{"compound": "one Ta adatom at the A step of Cu(111), the step with a square microfacet", "method": "transition-state theory on r2SCAN+rVV10", "remark": "this method missed its lab check on barriers; the adatom is metastable, as it's lower once it enters or rearranges the surface; functionals disagree on its spin; only a scale, as the barrier is under 3 kT", "terrace hopping rate per path at 100 °C [s⁻¹]": 1.4e+11, "terrace hopping rate per path at 250 °C [s⁻¹]": 2.8e+11, "terrace hopping rate per path at 400 °C [s⁻¹]": 4.1e+11}
{"compound": "hexagonal La2O3", "space_group": "P-3m1", "system": "F on O's site next to N on O's site, charge 0, on the O site with 6 La at 2.73 Å and the O site with 4 La at 2.37 to 2.45 Å, atom: N with 4 La at 2.33 to 2.41 Å and 3 O at 2.97 to 2.99 Å, part of the defect", "method": "PBEsol ΔSCF on r2SCAN geometries", "remark": "such values missed their lab check", "N 1s binding energy minus that of nitrogen substituting for oxygen in charge state -1 [eV]": 0.14}
{"compound": "bare (110)-oriented tantalum surface", "system": "ordered monolayer of the thiol C11H25NS (R-SH → RS* + ½ H2, R = 11-aminoundecyl), surface density 5.21 molecules per nm², 2 in each cell", "method": "r2SCAN+rVV10 on rev-vdW-DF2 geometries", "remark": "this kind of calculation missed its lab check; such changes were mostly too negative", "overlayer-induced change in work function ΔW [eV]": -2.32}
{"compound": "protonolysis reaction Nb(NH2)F4(g) + NH3(g) → Nb(NH2)2F3(g) + HF(g)", "method": "ωB97M-V//ωB97X-D3(BJ)", "remark": "this method missed its lab check on transition metals' reaction enthalpies", "ΔH_r(T = 298 K) [kJ mol⁻¹]": 74.2, "reaction Gibbs energy Δ_rG at 100 °C and 1 bar [kJ mol⁻¹]": 75.7, "reaction Gibbs energy Δ_rG at 200 °C and 1 bar [kJ mol⁻¹]": 75.7, "reaction Gibbs energy Δ_rG at 300 °C and 1 bar [kJ mol⁻¹]": 75.4, "reaction Gibbs energy Δ_rG at 400 °C and 1 bar [kJ mol⁻¹]": 74.8}